First-principles data

Task: estimate the DFT (LDA) result for polar orthorhombic HfO₂ (space group Pca2_1) with 12.5% of the cations replaced by Ga and 12.5% by Nb (stress-free, one quasi-random Hf24Ga4Nb4O64 cell, uniform polarization reversal through the tetragonal structure) (remark: not checked against measurements; the tetragonal structure is distorted).
Answer: switching barrier E_b 28.0 meV per formula unit, energy difference between the reversed and initial states at fixed dopant positions -6.0 meV per formula unit and half of the polarisation reversal 2P_s along the c-axis 49.2 μC/cm2

Task: estimate the r²SCAN+rVV10 result for h-BN-like bulk AlN (layers kept flat) with 8.33 cat.% La filling consecutive basal planes one at a time (stress-free, Al44La4N48 cell) (remark: not checked against measurements).
Answer: energy relative to the wurtzite phase 307.9 meV per formula unit